Simulation summary

When GeMgO6Te (P4_2nm, tetragonal) is calculated with DFT (r2SCAN), the theoretical density is 5.75 g cm⁻³, the formation energy with respect to competing phases is 6 meV/atom and the atomization energy per atom is 4.55 eV atom⁻¹.